First-principles data

ZnRh6Ni5 (space group Immm); r²SCAN; net magnetic moment μ: 0.80 μB/atom
CrGeON (space group P4/nmm); r2SCAN+rVV10; net magnetic moment μ: 0.00 μB/atom
C10H12CuN6S2 (space group P2_1/c); r2SCAN+rVV10; net magnetic moment μ: 0.03 μB/atom
RuNiP4 (space group P2/m); r²SCAN; net magnetic moment μ: 0.05 μB/atom
CoVTe2 (space group P21/c); r2SCAN+rVV10; net magnetic moment μ: 0.00 μB/atom
Ni3Cr2TiP6O24 (space group R3); r2SCAN+U; net magnetic moment μ: 0.06 μB/atom
C18H26CuN4O4 (space group P-1); r2SCAN+rVV10; net magnetic moment μ: 0.02 μB/atom
Al3Sc9O2 (space group P-3m1); r²SCAN; net magnetic moment μ: 0.26 μB/atom
RbRa4O5 (space group C2/m); r²SCAN; net magnetic moment μ: 0.10 μB/atom
NpThK2Te4 (space group P2/m); r2SCAN+rVV10; net magnetic moment μ: 0.00 μB/atom
In3Co2Sc3 (space group Immm); r²SCAN; net magnetic moment μ: 0.00 μB/atom
cubic perovskite NiLaO3; r2SCAN+U; net magnetic moment μ: 0.20 μB/atom
CoSr2N2 (space group C2/m); r²SCAN; net magnetic moment μ: 0.00 μB/atom
SnCuCe3S7 (space group P6_3); r²SCAN; net magnetic moment μ: 0.25 μB/atom
HgTiI3 (space group P-6c2); r2SCAN+U+rVV10; net magnetic moment μ: 0.00 μB/atom
BaNiZn2Ga (space group P4/mmm); r²SCAN; net magnetic moment μ: 0.10 μB/atom